First-principles data

Calculations on Mg<sub>3</sub>Si<sub>2</sub>Te<sub>6</sub>(10-12) surface (P-31c) with r2SCAN meta-GGA yield a surface formation energy of 0.34 J m-2.